First-principles data

Compound  Symmetry  Case  Method  Result
monoclinic Ag2HgGeSe3Te  Cm  at p = 4 GPa  HSE12  calculated E_g 0.88 eV
tetragonal Ba2InO3F  P4/nmm  +2% (001) biaxial strain  GW (G₀W₀@HSE06)  calculated smallest direct gap 4.882 eV
W2IrPt  Cmmm  -  r²SCAN  density of electronic states g(E) within roughly 0.2 eV on either side of the Fermi level 0.542 states/eV per atom; orientationally averaged unscreened plasma frequency 6.194 eV; ρ × λ (directional average) 9.117 10⁻¹⁶ Ω m²
wurtzite MgSe  P63mc  +0.75% uniaxial strain along [1-100]  PET-OMat-S+D3(BJ) (machine-learned potential)  E_strained − E_unstrained 0.167 meV per atom; uniaxial stress (+ tensile, − compressive) 0.290 GPa
Fe2Pt  Cmmm  on the lattice of Fe2Co  GGA-PBEsol  density of electronic states g(E) within roughly 0.2 eV on either side of the Fermi level 1.186 states/eV per atom; spin polarization near E_F -21.68 %; maximum site-projected spin moment 2.412 μB
tetragonal PtPd2Al  P4/mmm  cell parameters taken from PtPd2In  HSE  density of electronic states g(E) within roughly 0.2 eV on either side of the Fermi level 0.526 states/eV per atom; average Fermi velocity 4.840 10⁵ m/s
monoclinic Mg4SSeTe2  Cm  -  HSE  calculated E_g 2.46 eV
orthorhombic ordered Mg3In0.5Al0.5  Amm2  -  PET-OMAD-S (machine-learned potential)  modulus of rigidity (Hill average) 17.27 GPa; Young's modulus (Voigt–Reuss–Hill average) 45.38 GPa; polycrystalline Poisson's ratio ν (Hill average) 0.314; polycrystalline longitudinal elastic wave velocity v_l 4.776 km/s; speed of sound (shear waves, polycrystal) 2.489 km/s; Debye temperature Θ_D from the average sound velocity 298.6 K